Computed values

Within hybrid DFT (HSE06), TlLuF₆ [P6̄, hexagonal] is found to have a calculated bandgap of 5.21 eV.

Within DFT (PBE), Pd₂Al [Pnma, orthorhombic] is found to have a mean atomic volume of 14.7 Å^3/atom.

Within DFT (r2SCAN), NaMnF₄ [P2₁/c, monoclinic] is found to have a D_calc of 3.33 g/cm³, a formation energy ΔE_cp relative to the most competing phases of -25 meV/atom and a cohesive energy of the solid of 4.26 eV per atom.

Within DFT (r2SCAN), ThNiP [I4₁md, tetragonal] is found to have an enthalpy of formation of -1.30 eV per atom.

Within r2SCAN+U, LiCrO2 [Pmmn] is found to have an E_AFM − E_FM at the same geometry of -30.6 meV per magnetic atom, a change in the magnetic energy difference (antiparallel minus parallel) per 1% volume increase of 2.94 meV per magnetic atom, a volume change on going from antiparallel to parallel spin order of 0.97 %, a ratio of local moment magnitudes in the ferromagnetic state to those in the antiferromagnetic state of 1.02, a relative reduction in E_FM − E_AFM at ΔV/V = +1% of 9.6 % and an energy of the ferromagnetic state relative to the antiferromagnetic state at the same geometry of 31 meV per magnetic atom.

K₂MnV₄O₁₂ [P2₁/c, monoclinic] was studied in r2SCAN+U, where its calculated minimum vertical gap between the valence and conduction bands equals 1.66 eV.

Within hybrid DFT (HSE06), Tl₃Cr₄F₁₃ [I4/mmm, tetragonal] is found to have a calculated minimum vertical gap between the valence and conduction bands of 3.51 eV.

Within hybrid DFT (HSE06), CaSn3I8 [R-3m] is found to have a calculated bandgap of 2.45 eV.

Na₅Cu₄O₉ [C2/m, monoclinic] was studied in hybrid DFT (HSE06), where its bandgap calculated with the HSE06 hybrid functional equals 2.55 eV.

monoclinic MnV₂O₆ was studied in r2SCAN+rVV10, where its magnetic moment equals 0.00 μB/atom.

BiGaO₃ [P4mm, tetragonal] was studied in r2SCAN+rVV10, where its magnetic moment equals 0.00 μB/atom.

Within hybrid DFT (HSE06), monoclinic Lu₄Al₂O₉ is found to have an enthalpy of formation of -3.49 eV per atom.